In3Lu3PdZn2 in No. 189 was studied in r2SCAN, where its enthalpy of formation equals -0.6 eV atom⁻¹.
Within r2SCAN, H6KLi2Sr in No. 225 is found to have a density ρ of 2.12 g/cm^3, a cohesive energy E_c of 2.24 eV atom⁻¹ and a DOS at the Fermi level of 0.243 per eV per atom.
Ca5F16Ti3 in No. 22 was studied in r2SCAN, where its density ρ equals 3.56 g/cm^3, its energy above the lowest-energy combination of other phases equals 32 meV per atom and its cohesive energy E_c equals 5.45 eV atom⁻¹.
BiSeI in Pnma was studied in r2SCAN+rVV10, where its magnetic moment per atom equals 0.0 μB/atom.
C4MgN4Na4 in No. 107 was studied in r2SCAN, where its theoretical electronic band gap equals 4.8 eV.
Within PBE, InLiPtZr in No. 216 is found to have an enthalpy of formation of -0.8 eV atom⁻¹.
Within r2SCAN, IrNaTe2 in No. 166 is found to have a density ρ of 7.66 g/cm^3 and an energy above the lowest-energy combination of other phases of 54 meV per atom.
Experiment gives CoF3 (R-3c) a formation enthalpy of -187 kcal/mol (single crystal, 298 K). Within HSE06, cobalt trifluoride in No. 65 is found to have an enthalpy of formation of -2.2 eV atom⁻¹.
Within r2SCAN+U, RbNiCrF6 in Imma is found to have a density ρ of 3.86 g/cm^3 and an energy above the lowest-energy combination of other phases of -14 meV per atom.
MnO4Pt in No. 43 was studied in r2SCAN, where its energy of the lowest non-ferromagnetic order relative to the ferromagnetic state equals -19 meV per magnetic atom.
Within r2SCAN, GaLiO4Si in No. 24 is found to have a density ρ of 3.80 g/cm^3 and a cohesive energy E_c of 5.47 eV atom⁻¹.
Within r2SCAN, CrCsN4W in No. 166 is found to have a theoretical electronic band gap of 0.0 eV.